compound	system	functional	result
bismuth cluster containing 5 atoms, supported on tantalum(110)	most stable three-dimensional or standing geometry	r2SCAN+rVV10	shortest Bi-Bi distance within the cluster 2.82 Å; shortest distance to a surface Ta atom 2.82 Å; net Bader charge on the cluster -1.40 e; net Hirshfeld spin moment on the cluster 0.0 μB; adhesion energy against the free cluster frozen in this shape (positive if bound) 9.82 eV
Bi2 cluster adsorbed on the clean (-111) surface of monoclinic HfO₂	most stable three-dimensional or standing geometry	r2SCAN+rVV10	shortest Bi-Bi distance within the cluster 2.64 Å; shortest distance to a surface O atom 2.66 Å; net Bader charge on the cluster 0.05 e; net Hirshfeld spin moment on the cluster 0.1 μB; adhesion energy against the free cluster frozen in this shape (positive if bound) 0.54 eV
2-atom Bi cluster on Si(100)-(2×1):H with one H on each dimer atom	most stable three-dimensional or standing geometry	r2SCAN+rVV10	shortest Bi-Bi distance within the cluster 2.66 Å; shortest distance to a surface H atom 3.07 Å; net Bader charge on the cluster 0.06 e; net Hirshfeld spin moment on the cluster 0.1 μB; adhesion energy against the free cluster frozen in this shape (positive if bound) 0.30 eV